Calculated properties

Within harmonic transition-state theory on r2SCAN+rVV10//rev-vdW-DF2, the reaction Al(CH3CH(CH2)CH3)3* → Al(CH3CH(CH2)CH3)2* + CH3CH(CH2)CH3* on Al-terminated θ-CuAl2(001) precovered with 1.6 hfac per nm² (1.83 nm² cell, hfac: hexafluoroacetylacetonate) (remark: the same calculation in rev-vdW-DF2 missed its lab check on clean surfaces' barriers; the barrier may be far too high, as the top wasn't joined to the reactant; no saddle, as the path falls straight to the products; may be too fast, as any rise to the separated fragments isn't counted) is found to have a base-10 logarithm of the reaction probability per incident gas molecule at 300 °C, if not blocked by the layer of -2.3.
Within harmonic transition-state theory on optB88-vdW//rev-vdW-DF2, the reaction Ru(dmbd)(CO)3* → Ru(CO)3* + dmbd* on Al-terminated RuAl(100) precovered with 14.9 Al per nm² (1.61 nm² cell, dmbd: 2,3-dimethylbutadiene) (remark: the same calculation in rev-vdW-DF2 missed its lab check on clean surfaces' barriers; the barrier may be far too high, as the path may not begin at the reactant's lowest pose; the layer is metastable; only an estimate, as no saddle converged; may be too fast, as any rise to the separated fragments isn't counted; further bonds break past the saddle) is found to have a log10 of the reactive sticking probability at 300 °C of 0.0.
the surface reaction MoF5_ad → MoF4_ad + F_ad on Si-terminated Mo3Si(110) in the presence of 17.7 coadsorbed Mo per nm² (surface cell area 1.35 nm²) was studied in harmonic transition-state theory on optB88-vdW//rev-vdW-DF2 (remark: the same calculation in rev-vdW-DF2 missed its lab check on clean surfaces' barriers; may be too fast, as any rise to the separated fragments isn't counted; further bonds break past the saddle), where its log10 of the reactive sticking probability at 300 °C equals 0.0.
the reaction Ti(CH3)2Cp2* → Ti(CH3)2(Cp)* + (Cp)* on Si-terminated C54-TiSi2(111) precovered with 5.5 I per nm² (surface cell area 1.82 nm²) was studied in harmonic transition-state theory on r2SCAN+rVV10//rev-vdW-DF2 (remark: the same calculation in rev-vdW-DF2 missed its lab check on clean surfaces' barriers; DFT didn't follow the whole path; may be too fast, as any rise to the separated fragments isn't counted), where its base-10 logarithm of the reaction probability per incident gas molecule at 300 °C, if not blocked by the layer equals -11.6.
the reaction Rh(EtCp)(chd)* → Rh(cyclo[CH2CHCHCHCHCH])(EtCp)* + H* on Rh(211) precovered with 1.1 (EtCp) per nm² (1.78 nm² cell, chd: 1,3-cyclohexadiene) was studied in harmonic transition-state theory on optB88-vdW//rev-vdW-DF2 (remark: the same calculation in rev-vdW-DF2 missed its lab check on clean surfaces' barriers; may be too fast, as any rise to the separated fragments isn't counted), where its base-10 logarithm of the reaction probability per incident gas molecule at 300 °C, if not blocked by the layer equals 0.0.
the reaction SiH2Cl2* → SiH2Cl* + Cl* on Ni/Si-terminated NiSi(111) precovered with 1.9 Me-amd per nm² (1.54 nm² cell, Me-amd: N,N'-dimethylacetamidinate) was studied in harmonic transition-state theory on optB88-vdW//rev-vdW-DF2 (remark: the same calculation in rev-vdW-DF2 missed its lab check on clean surfaces' barriers; the search may have missed a lower arrangement of the layer; getting through the layer probably has a higher barrier; an earlier saddle may be higher), where its base-10 logarithm of the reaction probability per incident gas molecule at 300 °C, if not blocked by the layer equals 0.0.
Within harmonic transition-state theory on optB88-vdW//rev-vdW-DF2, the surface reaction WCl6(ad) → WCl5(ad) + Cl(ad) on the Si termination of tetragonal WSi2(112) in the presence of preadsorbed Si (14.5 atoms per nm²) (surface cell area 1.24 nm²) (remark: the same calculation in rev-vdW-DF2 missed its lab check on clean surfaces' barriers; the layer rearranges into a lower form than its reference; the search may have missed a lower arrangement of the layer) is found to have a log10 of the reactive sticking probability at 300 °C of 0.0.
the reaction Ru(cymene)(chd)* → Ru(chd)* + cymene* on Ru(0001) precovered with 5.0 H per nm² (1.59 nm² cell, chd: 1,3-cyclohexadiene, cymene: p-cymene) was studied in harmonic transition-state theory on optB88-vdW//rev-vdW-DF2 (remark: the same calculation in rev-vdW-DF2 missed its lab check on clean surfaces' barriers; the search may have missed a lower arrangement of the layer; any barrier to entering the layer is left out; DFT didn't follow the whole path; may be too fast, as any rise to the separated fragments isn't counted), where its base-10 logarithm of the reaction probability per incident gas molecule at 300 °C, if not blocked by the layer equals 0.0.